Calculated properties

lead iodide in Cmce, No. 64, two-dimensional crystal, 2-layer stack; HSE06@PBE; electron affinity 3.59 eV
Pb2SSe in Pmn21, (100) surface, 4.3 Å film; PBEsol; electron affinity 3.27 eV
(0001)-oriented A-type yttrium oxide surface, film thickness 11.8 Å; WC; electron affinity 2.17 eV; vs experiment: Y2O3 (Ia-3): electron affinity = 1.84 eV
In2Ga2PAs3 in Cm, (010) surface, 8.2 Å film; PW91; electron affinity 3.79 eV
(100)-oriented SrCaTi2O6 surface in I-42m, No. 121, film thickness 10.9 Å; PBEsol; electron affinity 3.43 eV
1T-Sc2CCl2, two-dimensional crystal, 3-layer stack; LDA; electron affinity 5.48 eV
(010)-oriented Hg2ZnTe3 surface in Imm2, No. 44, film thickness 13.8 Å; PBEsol; electron affinity 4.38 eV
(11-20)-oriented zinc tin nitride surface in R3m, No. 160, film thickness 8.5 Å; PBEsol; electron affinity 4.85 eV
(11-20)-oriented MgZn4Te5 surface in R3m, No. 160, film thickness 8.8 Å; PBE; electron affinity 3.50 eV
bismuth sulfide, two-dimensional crystal; LDA; electron affinity 4.72 eV
Bi2Sb2SeTe5 in Pm, sheet, 1 layer; PBE+D3(BJ) (remark: doubtful); electron affinity 4.45 eV
In2GaAlAs4 in Cm, (010) surface, 8.4 Å film; PBE; electron affinity 3.96 eV
(110)-oriented aluminum arsenide surface, film thickness 14.2 Å; PBE+D3; electron affinity 4.51 eV; vs experiment: AlAs (F-43m): electron affinity = 3.5 eV (approximate value)
molybdenum ditelluride, two-dimensional crystal; HSE06; electron affinity 3.47 eV
Al3As2Sb in P3m1, (11-20) surface, 10.3 Å film; PBEsol; electron affinity 4.57 eV
(110)-oriented gallium arsenide surface, film thickness 10.1 Å; r²SCAN; electron affinity 4.11 eV; vs experiment: electron affinity = 4.07 eV (single crystal, (110) face, photoelectric threshold minus gap)
Si3GeC2O4 in C2, No. 5, two-dimensional crystal, 1 layer thick; PBE+D3(BJ) (remark: doubtful); electron affinity 4.55 eV
(100)-oriented Si3GeSn2 surface in Imm2, No. 44, H-terminated 4.1 Å slab; PBE; electron affinity 3.28 eV
(110)-oriented zinc-blende aluminum phosphide surface in F-43m, No. 216, film thickness 3.9 Å; PBE; electron affinity 3.74 eV
Ga2AlAsSb2 in Imm2, (100) surface, 8.6 Å film; PBE; electron affinity 4.18 eV
Janus SnSSe in P3m1, No. 156, two-dimensional crystal, 3-layer stack; LDA (remark: doubtful); electron affinity 6.32 eV
(110)-oriented beryllium telluride surface in F-43m, No. 216, film thickness 5.9 Å; PBEsol; electron affinity 4.40 eV
HfZrS4, sheet; HSE06; electron affinity 5.09 eV
(001)-oriented SnOS surface in P213, No. 198, film thickness 8.6 Å; HSEsol; electron affinity 5.16 eV